Computed values

r2SCAN run on Sr2Au2Pb (Cmmm) finished: quadrupole coupling size (Au) = 399 MHz, highest NQR line (Au) = 201 MHz
r2SCAN shifted to the HSE06 gap run on Pb₂ReO₅ (P2/c) finished: refractive index at 589 nm = 2.22